Simulation summary

1. V_N–O pair near the Si3N4/Al0.25Ga0.75N heterointerface on the polar faces, 1.2 Å into the a-Si3N4 layer from interface 1 with the (0001) metal face of Al0.25Ga0.75N: DFT (r2SCAN) (remark: one site in one model; shallow levels aren't counted) stable charge from the valence band maximum to the conduction band minimum of Al0.25Ga0.75N 1 e